PBEsol+DMFT gives MoBr4 (C2/m) a largest long-lived d-shell local moment in the paramagnetic state of 0.807 μ_B and a largest instantaneous d-shell moment m<sub>inst</sub> of 1.883 μ_B.
r2SCAN+D3(BJ) predicts that monoclinic Bi<sub>2</sub>In<sub>2</sub>Sb<sub>2</sub>Te<sub>9</sub> (C2/m) has a formation energy of -0.26 eV atom⁻¹.